Calculated properties

[DFT (r2SCAN)] La3Ta2N6 [I4/mmm]: formation energy = -1.65 eV/atom
[DFT (r2SCAN)] Ti2PbSi3 [Pmmn]: formation energy = -0.21 eV/atom